When monoclinic KNaZn3O4 (space group Cm, No. 8) is calculated with hybrid DFT (HSE06), the calculated band gap is 2.86 eV.